Computed values

Ir7Cu in Fm-3m, No. 225
functional: DFT (PBEsol)
bulk modulus K: 356 GPa

chalcopyrite cadmium tin diphosphide, +4.5% shear strain between [001] and [100]
functional: MACE-MPA-0 (machine-learned potential)
lowest Γ-point phonon frequency excluding acoustic modes (imaginary reported as negative): 51.75 cm^-1